P63/mmc WS2(0001) on Pna21 BeSiN2(100) | r2SCAN+rVV10 with HSE06 band edges | valence offset (film less substrate): 1.76 eV | conduction offset (film less substrate): -3.24 eV
Pnnm FeP2(101) on Fd-3m Ge(100) | r2SCAN+rVV10 | work of separation: 2.15 J/m² | shortest distance across: 2.41 Å | interface dipole: 0.0962 eV
P63/mmc Mg(0001) on R-3c Fe2O3(0001) | r2SCAN+rVV10 | shortest distance across: 1.96 Å | interface dipole: 0.451 eV
vertical SrFI/WSTe heterostructure of monolayers | r2SCAN+rVV10 with HSE06 band edges (remark: this method failed a lab check: barrier for holes) | hole barrier from the lower sheet into the upper: 2.62 eV
CaWO4 (112) [I4_1/a]/CaF2 (111) [Fm-3m] stack | r2SCAN+rVV10 | work of separation: 0.927 J/m² | shortest distance across: 2.17 Å | interface dipole: -0.310 eV
Fm-3m GeTe(100) on P-31m CdAs2O6(10-10), fit 2 | r2SCAN+rVV10 | work of separation: 0.824 J/m² | shortest distance across: 1.72 Å | interface dipole: -1.17 eV
vertical HfSeS/In2Se3-oct heterostructure of monolayers | r2SCAN+rVV10 | binding energy: 13.2 meV/Å² | spacing: 3.39 Å | interface dipole: -0.00642 eV
Cu3Au/a-HfO2 interface | r2SCAN with HSE06 band edges (remark: a learned potential made the glass; doubtful) | hole barrier: 3.65 eV
P-4m2 Si3Ge(210) [diamond structure (310)] on P63mc BeO(10-10) | r2SCAN+rVV10 | work of separation: 0.862 J/m² | shortest distance across: 1.81 Å | interface dipole: 0.498 eV
vertical SbI3/MoTe2 heterostructure of monolayers | r2SCAN+rVV10 with HSE06 band edges | electron barrier from the lower sheet into the upper: -0.307 eV
GaTa (No. 63) | DFT (r2SCAN) | net moment: 0.00 μB/atom
rocksalt tantalum(IV) carbide | DFT (r2SCAN) | shear modulus: 232 GPa | Young's modulus: 567 GPa; vs observed: shear modulus 220 GPa (B1, 300 K), Young's modulus 540 GPa
Fm-3m Rb2SnCl6(110) on F-43m AlAs(110) | r2SCAN+rVV10 | work of separation: 0.564 J/m² | shortest distance across: 2.18 Å | interface dipole: -0.267 eV
CuAlSe2 (101) [I-42d]/HfSe2 (0001) [P-3m1] stack | r2SCAN+rVV10 | work of separation: 0.204 J/m² | shortest distance across: 3.48 Å | interface dipole: -0.0775 eV
Ru3Lu/a-HfSiO4 interface | DFT (r2SCAN) (remark: a learned potential made the glass) | work function of the parted electrode: 2.97 eV | unrelaxed work of separation: 2.10 J/m²
RbLuO2 (10-14) [R-3m]/Si (111) [Fd-3m] interface, coincidence cell 2 | r2SCAN+rVV10 with HSE06 band edges | valence offset (film less substrate): -4.03 eV | conduction offset (film less substrate): 0.0216 eV
Al0.1875Ga0.8125N/In0.1875Ga0.8125N heterojunction, strained to Al0.1875Ga0.8125N (0001) | HSE06 + SOC | electron barrier from the first layer into the second: -0.767 eV | computed first layer's gap: 3.60 eV | computed second layer's gap: 2.39 eV
MoSSe monolayer (S side down)/NiAl (110) | r2SCAN+rVV10 with HSE06 band edges (remark: this method failed a lab check: a barrier's change between two contacts, against spectra) | electron barrier: 0.507 eV | hole barrier: 1.44 eV
I41/a CaMoO4(001) on P-3m1 Ge2Sb2Te5(0001) | r2SCAN+rVV10 with HSE06 band edges | valence offset (film less substrate): -3.56 eV | conduction offset (film less substrate): 0.929 eV
W5Si3 (100) [I4/mcm]/LaSe (100) [Fm-3m] stack | r2SCAN+rVV10 | work of separation: 2.08 J/m² | shortest distance across: 2.60 Å | contact potential: 2.16 eV
AgScO2 (11-20) [R-3m]/MoTe2 (0001) [P6_3/mmc] stack, coincidence cell 2 | r2SCAN+rVV10 | work of separation: 0.460 J/m² | shortest distance across: 3.19 Å | interface dipole: -0.0903 eV
Al (100) [Fm-3m]/BiCuS2 (001) [Pnma] | r2SCAN+rVV10 with HSE06 band edges (remark: this method failed a lab check: a barrier's change between two metals on one substrate) | electron barrier: 0.0297 eV | hole barrier: 1.17 eV
V3S (110) [I-42m]/TaN (100) [Fm-3m] stack | r2SCAN+rVV10 | work of separation: 3.77 J/m² | shortest distance across: 2.01 Å | contact potential: 0.516 eV
BaWO4 (001) [I4_1/a]/Bi2TeO6 (010) [Cmce] interface | r2SCAN+rVV10 with HSE06 band edges | valence offset (film less substrate): -0.936 eV | conduction offset (film less substrate): 2.31 eV
Ga4GeO8 (20-1) [C2/m]/Ca5P3O12F (0001) [P6_3/m] interface | r2SCAN+rVV10 with HSE06 band edges | valence offset (film less substrate): -0.855 eV | conduction offset (film less substrate): -4.15 eV
GaP (100) [F-43m]/InGa3N4 (010) [Cm] [wurtzite (11-20)] stack | r2SCAN+rVV10 | work of separation: 1.72 J/m² | shortest distance across: 1.92 Å | interface dipole: -0.208 eV
CsAgO (101) [I4/m]/Ta3N5 (001) [Cmcm] interface | r2SCAN+rVV10 with HSE06 band edges | valence offset (film less substrate): -0.433 eV | conduction offset (film less substrate): 0.0655 eV
Fm-3m Ag(100) on Fm-3m TaN(100) | r2SCAN+rVV10 | work of separation: 1.56 J/m² | shortest distance across: 2.41 Å | contact potential: 1.16 eV
Er (10-11) [P6_3/mmc]/BeSe (110) [F-43m] stack | r2SCAN+rVV10 | shortest distance across: 2.72 Å | interface dipole: -0.813 eV
As2Se3 (010) [P2_1/c]/GaSb (110) [F-43m] stack | r2SCAN+rVV10 | work of separation: 0.358 J/m² | shortest distance across: 2.59 Å | interface dipole: -0.00215 eV
Pn-3m Cu2O(111) on P42/nmc HgI2(001) | r2SCAN+rVV10 with HSE06 band edges | valence offset (film less substrate): 0.860 eV | conduction offset (film less substrate): 1.04 eV
Fm-3m BaO(100) on C2/c Ta2O5(110) | r2SCAN+rVV10 with HSE06 band edges | valence offset (film less substrate): 0.991 eV | conduction offset (film less substrate): -0.469 eV